Computed values

- triclinic Al6AsP3Sb2 (space group P1): hybrid DFT (HSE06) calculated Eg 1.40 eV
- monoclinic ordered Sn0.5Si2.5N4 (space group Pm): hybrid DFT (HSE06) calculated Eg 4.52 eV
- hexagonal CaCdAsH (space group P63mc), +0.5% uniaxial strain parallel to [11-20]: DFT (r2SCAN) calculated Eg 1.51 eV
- cubic MgIrPtZn (space group F-43m): hybrid DFT (HSE06) calculated Eg 0.00 eV
- tetragonal NiPtAl4 (space group P4/mmm): DFT (LDA) calculated Eg 0.00 eV
- monoclinic Sc2Se3 (space group C2/c): hybrid DFT (HSE06) calculated Eg 1.41 eV [lab value: Sc2Se3 (Fddd): band gap = 2.13 eV]
- BaLa2ZrO6 (space group R3): hybrid DFT (HSE06) calculated Eg 5.47 eV
- monoclinic TiNbCo2NiAl (space group C2/m): LDA (VWN) calculated Eg 0.00 eV
- rhombohedral InBiO3 (space group R-3), under an applied pressure of 2 GPa: hybrid DFT (HSE06) calculated Eg 2.91 eV
- Pt2AgGa2 (space group P-3m1), on the lattice of Pt2ZnGa2: DFT-PBEsol calculated Eg 0.00 eV
- orthorhombic CaS3 (space group Aea2), -0.75% biaxial strain parallel to (001): GAM calculated Eg 1.47 eV
- monoclinic ordered Hf0.5Ti1.5C (space group Pm): N12 calculated Eg 0.00 eV